Calculated properties

1. ZrO$_{2}$ in the antipolar Pbca structure, dual-substituted on the cation sublattice with 3.12% Ga and 3.12% Nb, fully relaxed, single Zr$_{30}$GaNbO$_{64}$ SQS: r2SCAN+rVV10 (remark: not checked against measurements) shortest edge of the pseudocubic cell 5.022 Å, middle edge of the pseudocubic cell 5.073 Å, longest edge of the pseudocubic cell 5.244 Å
2. bare Ru(0001) surface, reaction Ru(cymene)(chd) → C16H21Ru* + H* (by C-H scission; Ru(cymene)(chd) = (1,3-cyclohexadiene)(p-cymene)ruthenium) at a full inhibitor layer of aniline (bound by aniline → C6H6N* + ½ H2; 1.9 per nm²), 1.57 nm² surface unit cell: r2SCAN+rVV10 (remark: not checked against measurements) transition-state energy (relative to the separated reactants) -0.22 eV, activation barrier (from the adsorbed state) 0.98 eV, shift of the transition-state energy by the inhibitor (inhibited less uninhibited surface, each at its best site) 2.15 eV, reaction energy (from the separated reactants to the adsorbed products) -0.91 eV
3. the reaction HCN* → CH* + N* on Si-terminated IrSi(011) (axes b < a < c): optB88-vdW//rev-vdW-DF2 (remark: not checked against measurements) reaction energy (each species adsorbed separately) 1.43 eV
4. Si dangling bond with two Si and one O back bonds near the interface of Si(001) with a HfO$_{2}$/SiO$_{2}$ stack, depth 0.5 Å in the Si, lower (001) face against SiO$_{2}$, interface 4: HISS (remark: one site in one model; one charge is only metastable; the same calculation in HSE06 failed its lab check) transition level above valence band of Si (0/-1) 1.45 eV